First-principles data

When a Zn–Cl defect pair (Zn(Cu)–Cl(O)) in cuprite Cu2O (charge state 0) is calculated with DFT (r2SCAN), the ⟨q_Bader⟩ over 2 Cu atoms at 1.8 Å from the defect centre is 0.34 e, the net Bader charge of one copper atom located 2.4 Å from the centre of the defect is 0.44 e, the net Bader charge of one copper atom located 3.3 Å from the centre of the defect is 0.55 e, the ⟨q_Bader⟩ over 2 Cu atoms at 3.4 Å from the defect centre is 0.56 e, the net Bader charge of one copper atom located 3.5 Å from the centre of the defect is 0.56 e and the net Bader charge of one oxygen atom located 3.5 Å from the centre of the defect is -1.14 e.
We ran DFT (r2SCAN) on vacancy-mediated Cu diffusion in RuSi (Pm-3m) (on the Si sublattice, in a pair with one Si vacancy) and found that its copper Bader net charge in the minimum-energy state is 0.20 e, its m_Cu, lowest-energy state is 0 μ_B, its relaxation volume in the lowest-energy state is -6.5 Å³, its minimum Cu-Ru distance in the ground state is 2.56 Å and its minimum Cu-Si distance in the ground state is 2.84 Å.